Simulation summary

Formula, Case, Functional, Remark, Mixing energy relative to isostructural Bi2Te2Se and Bi2S2Se sheets [meV/atom]
Bi6TeS5Se3, 2D sheet, GGA-PBE, doubtful: the cell and its end members may not have kept one structure, -6.139
Bi6Te5SSe3, 2D sheet, GGA-PBEsol, doubtful: the cell and its end members may not have kept one structure, 11.93